First-principles data

tetragonal CrPPt6 in P4/mmm, #123 by PBEsol -> average volume per atom 14.6 Å³ per atom